We ran PET-OMAD-S+D3(BJ) (machine-learned potential) on orthorhombic CaMgSe2 (space group Cmcm, #63) and found that its mean atomic volume is 23.8 Å3/atom.